Calculated properties

Calculations on the (010) surface plane of β-digallium triselenide (5.8 Å thick layer) with DFT (PBE) (remark: doubtful: it includes the strain energy of another functional's geometry) yield a surface energy of 0.33 J/m².

With DFT (PBEsol), we obtain for the (0001) surface of Al2Cu (P-3m1) (12.4 Å film) (remark: doubtful: it includes the strain energy of another functional's geometry) a surface energy of 1.35 J/m².

With DFT (r2SCAN), we obtain for the (100) surface plane of ordered Ga₀.₂Al₀.₈Sb (Imm2, orthorhombic) (8.7 Å thick layer) (remark: doubtful: it includes the strain energy of another functional's geometry) a surface energy of 0.64 J/m².

Calculations on the (001) surface plane of rutile tungsten dioxide (P4₂/mnm, tetragonal) (6.7 Å thick layer) with DFT (PBEsol) yield a surface energy of 1.84 J/m².

With DFT (PBE), we obtain for the (001) surface of C49 HfSi2 (Cmcm) (9.1 Å film) (remark: doubtful: it includes the strain energy of another functional's geometry) a surface energy of 1.50 J/m².

With PET-OMAD-S (machine-learned potential), we obtain for the (11-20) surface plane of Hg₂AsI (R3m, rhombohedral) (8.9 Å thick layer) a surface energy of 0.08 J/m².

Calculations on the (001) surface plane of zirconium monogermanide (Fm-3m, cubic) (21.6 Å thick layer) with DFT-LDA (remark: doubtful: it includes the strain energy of another functional's geometry) yield a surface energy of 1.18 J/m².

With PET-OMat-S+D3(BJ) (machine-learned potential), we obtain for the (010) surface plane of β-NaFeO2-type magnesium silicon nitride (9.7 Å thick layer) a surface energy of 2.44 J/m².

With DFT (PBE), we obtain for the (100) surface plane of LaPd₂Al₂ (P4/nmm, tetragonal) (8.8 Å thick layer) (remark: doubtful: it includes the strain energy of another functional's geometry) a surface energy of 1.19 J/m².

Calculations on the (010) surface of Hf4CN3 (C2/m) (6.4 Å film) with DFT (PBEsol) yield a surface energy of 3.34 J/m².

Calculations on the (110) surface plane of Zr₂PtZn (P4mm, tetragonal) (9.5 Å thick layer) with MACE-MPA-0 (machine-learned potential) yield a surface energy of 1.27 J/m².

Calculations on the (001) surface plane of FeB-type titanium monosilicide (Pnma, orthorhombic) (5.0 Å thick layer) with PET-MAD-S 1.6 (machine-learned potential) yield a surface energy of 2.52 J/m².

With PBEsol+D3(BJ), we obtain for the (11-20) surface of KSr2AsI2 (P-6m2) (4.5 Å film) (remark: doubtful: it includes the strain energy of another functional's geometry) a surface energy of 0.55 J/m².

Calculations on the (110) surface plane of zinc-blende indium(III) phosphide (F-43m, cubic) (10.4 Å thick layer) with Vashishta (force field) yield a surface energy of 0.60 J/m². Experimentally, the (110) surface of InP (F-43m) has a surface energy of 0.86 J/m² (single crystal, (110) face, indentation bend fracture).

Calculations on the (110) surface of LiF (Fm-3m) (21.3 Å film) with DFT (PBE) (remark: doubtful: it includes the strain energy of another functional's geometry) yield a surface energy of 0.75 J/m². Experimentally, LiF (Fm-3m) has a surface energy of 0.34 J/m² (single crystal, solid-vapour).

With r²SCAN+rVV10, we obtain for the (101) surface of L10 NiFe (P4/mmm) (12.3 Å film) (remark: doubtful: it includes the strain energy of another functional's geometry) a surface energy of 2.66 J/m².

Calculations on the (100) surface plane of orthorhombic Ni₃Sb (4.3 Å thick layer) with vdW-DF2 (remark: doubtful: it includes the strain energy of another functional's geometry) yield a surface energy of 0.78 J/m².

With EAM (force field), we obtain for the (10-10) surface plane of PdNi (R-3m, rhombohedral) (4.7 Å thick layer) a surface energy of 1.70 J/m².

Calculations on the (11-20) surface plane of Cd₃Se₂Te (P3m1, trigonal) (9.0 Å thick layer) with bond-order (force field) yield a surface energy of 0.66 J/m².

With DFT (PBE), we obtain for the (110) surface plane of zinc-blende ZnO (4.9 Å thick layer) a surface energy of 0.90 J/m².

With DFT (PBEsol), we obtain for the (111) surface plane of fluorite-type cobalt disilicide (Fm-3m, cubic) (18.4 Å thick layer) a surface energy of 1.75 J/m².

Calculations on the (001) surface plane of MnFe₂Co₂ (C2/m, monoclinic) (9.1 Å thick layer) with MEAM (force field) yield a surface energy of 2.18 J/m².

With MACE-MPA-0 (machine-learned potential), we obtain for the (001) surface of Al2SiO5 (Cmcm) (13.6 Å film) a surface energy of 1.48 J/m².

Calculations on the (001) surface plane of monoclinic zirconium dioxide (P2₁/c, monoclinic) (10.6 Å thick layer) with WC (remark: doubtful: it includes the strain energy of another functional's geometry) yield a surface energy of 1.51 J/m². Measurements on ZrO2 (monoclinic, P21/c) find a mean surface energy of 2.9 J/m² (surface enthalpy, hydrated surface, averaged over facets, calorimetry on nanoparticles).

With DFT (PBEsol), we obtain for the (001) surface plane of palladium monosilicide (P4/nmm, tetragonal) (15.1 Å thick layer) (remark: doubtful: it includes the strain energy of another functional's geometry) a surface energy of 1.21 J/m².

Calculations on the (10-10) surface plane of LaPtIn (P-62m, hexagonal) (19.8 Å thick layer) with DFT (r2SCAN) yield a surface energy of 1.15 J/m².

Calculations on the (110) surface plane of B2 RuTi (8.6 Å thick layer) with BLYP (remark: doubtful: it includes the strain energy of another functional's geometry) yield a surface energy of 1.88 J/m².

Calculations on the (10-10) surface plane of tungsten mononitride (P6₃mc, hexagonal) (7.5 Å thick layer) with DFT (PBEsol) yield a surface energy of 1.62 J/m².

With DFT-LDA, we obtain for the (001) surface plane of silicon-II (4.6 Å thick layer) (remark: doubtful: it includes the strain energy of another functional's geometry) a surface energy of 1.13 J/m². As measured, Si (Fd-3m) has a surface energy of 1.24 J/m² (single crystal, solid-vapour).

With PET-OMat-S (machine-learned potential), we obtain for the (110) surface plane of zinc-blende indium(III) nitride (3.6 Å thick layer) a surface energy of 1.07 J/m².

With DFT (PBEsol), we obtain for the (11-20) surface of Li2Si (R-3m) (8.6 Å film) a surface energy of 0.65 J/m².

With DFT (PBEsol), we obtain for the (100) surface plane of MgScSe₂I (I-4m2, tetragonal) (4.3 Å thick layer) a surface energy of 0.20 J/m².